Calculated properties

- MgBi2O4 in C2/m, no. 12: r²SCAN acceptor ionisation energy in the hydrogen-like model 81.5 meV, effective acceptor Bohr radius aA 3.9 Å, shallow-donor binding energy in the hydrogenic effective-mass approximation 16.9 meV, effective Bohr radius of a hydrogenic donor 17.7 Å, static dielectric constant for point-charge screening 23.4
- InGeSe3 in P-31m, no. 162: r2SCAN+rVV10 acceptor ionisation energy in the hydrogen-like model 111.1 meV, effective acceptor Bohr radius aA 4.8 Å, shallow-donor binding energy in the hydrogenic effective-mass approximation 12.5 meV, effective Bohr radius of a hydrogenic donor 45.7 Å, static dielectric constant for point-charge screening 12.9
- tetragonal germanium disulfide in I-42d, no. 122: r2SCAN+rVV10 acceptor ionisation energy in the hydrogen-like model 165.8 meV, effective acceptor Bohr radius aA 5.3 Å, shallow-donor binding energy in the hydrogenic effective-mass approximation 259.4 meV, effective Bohr radius of a hydrogenic donor 3.5 Å, static dielectric constant for point-charge screening 8.3
- TeSe in P3121: r2SCAN+rVV10 acceptor ionisation energy in the hydrogen-like model 13.8 meV, effective acceptor Bohr radius aA 22.8 Å, shallow-donor binding energy in the hydrogenic effective-mass approximation 3.8 meV, effective Bohr radius of a hydrogenic donor 90.4 Å, static dielectric constant for point-charge screening 21.3
- InBi3S6 in R3m, no. 160: r²SCAN acceptor ionisation energy in the hydrogen-like model 18.0 meV, effective acceptor Bohr radius aA 10.8 Å, shallow-donor binding energy in the hydrogenic effective-mass approximation 6.6 meV, effective Bohr radius of a hydrogenic donor 32.5 Å, static dielectric constant for point-charge screening 37.0
- BiSc(BO3)2 in R-3: r²SCAN acceptor ionisation energy in the hydrogen-like model 148.6 meV, effective acceptor Bohr radius aA 2.8 Å, shallow-donor binding energy in the hydrogenic effective-mass approximation 77.1 meV, effective Bohr radius of a hydrogenic donor 4.9 Å, static dielectric constant for point-charge screening 20.0
- SrSi7P10 in P1, no. 1: r²SCAN acceptor ionisation energy in the hydrogen-like model 104.0 meV, effective acceptor Bohr radius aA 4.1 Å, shallow-donor binding energy in the hydrogenic effective-mass approximation 26.2 meV, effective Bohr radius of a hydrogenic donor 16.2 Å, static dielectric constant for point-charge screening 16.5
- BiScSe3 in P21/m: r2SCAN+rVV10 acceptor ionisation energy in the hydrogen-like model 13.4 meV, effective acceptor Bohr radius aA 18.5 Å, shallow-donor binding energy in the hydrogenic effective-mass approximation 15.8 meV, effective Bohr radius of a hydrogenic donor 16.1 Å, static dielectric constant for point-charge screening 28.5
- bismuth disulfide in C2/m, no. 12: r2SCAN+rVV10 acceptor ionisation energy in the hydrogen-like model 4.4 meV, effective acceptor Bohr radius aA 38.9 Å, shallow-donor binding energy in the hydrogenic effective-mass approximation 4.6 meV, effective Bohr radius of a hydrogenic donor 38.3 Å, static dielectric constant for point-charge screening 42.9
- InAsS4 in I-4: r2SCAN+rVV10 acceptor ionisation energy in the hydrogen-like model 204.9 meV, effective acceptor Bohr radius aA 4.1 Å, shallow-donor binding energy in the hydrogenic effective-mass approximation 172.8 meV, effective Bohr radius of a hydrogenic donor 4.9 Å, static dielectric constant for point-charge screening 9.0
- Bi3InSe6 in R3m: r2SCAN+rVV10 acceptor ionisation energy in the hydrogen-like model 4.9 meV, effective acceptor Bohr radius aA 34.6 Å, shallow-donor binding energy in the hydrogenic effective-mass approximation 1.8 meV, effective Bohr radius of a hydrogenic donor 99.9 Å, static dielectric constant for point-charge screening 42.3
- SnBa3P3 in P2_1/c, no. 14: r2SCAN+rVV10 acceptor ionisation energy in the hydrogen-like model 16.3 meV, effective acceptor Bohr radius aA 17.1 Å, shallow-donor binding energy in the hydrogenic effective-mass approximation 20.7 meV, effective Bohr radius of a hydrogenic donor 13.7 Å, static dielectric constant for point-charge screening 25.2